| Compound | Symmetry | Case | Theory | Result |
|---|---|---|---|---|
| LaSeO3Cl | P2_1/m | - | r2SCAN+D4 | formation enthalpy -2.22 eV/atom |
| PbAg2SrGe | Imm2 | on the lattice of SrAg2GaGe | optB88-vdW | density of states within about 0.2 eV of the Fermi energy 0.310 states/eV per atom |
| BaGe2O5 | C2/c | - | DD-RSH-CAM | calculated VBM–CBM gap 5.71 eV |
| Ni4LuGe | F-43m | - | optB88-vdW | formation enthalpy -0.36 eV/atom |
| Zn5Ti | Cmmm | - | r2SCAN | formation enthalpy -0.14 eV/atom |
| Sc3Si5 | P-62m | - | MS0 | mean atomic volume 16.9 A^3/atom |
| ZnBeSi2Sb4 | I-4 | - | WC | hole effective mass mh* harmonically averaged over directions 0.142 m₀ |
| CuIrHf | Cmcm | -0.75% biaxial strain in the (010) plane | HSE06 | density of states within about 0.2 eV of the Fermi energy 0.448 states/eV per atom; strain energy 1.429 meV atom⁻¹; average in-plane normal stress (+ tensile, − compressive) -2.059 GPa |
| ScAl2N3 | P-6m2 | +0.75% uniaxial strain along [1-100] | PBEsol | calculated direct band gap 2.443 eV |
| D019 Co3Mo | P6_3/mmc | - | r2SCAN+SOC | density of states within about 0.2 eV of the Fermi energy 0.645 states/eV per atom; maximum local spin moment 0.802 μB; maximum absolute local orbital moment 0.023 μB |
| LaMg | P4/nmm | - | HSE06 | density of states within about 0.2 eV of the Fermi energy 0.845 states/eV per atom |
| Pt2Zr3HfN2 | P3m1 | - | HSE06 | density of states within about 0.2 eV of the Fermi energy 0.595 states/eV per atom |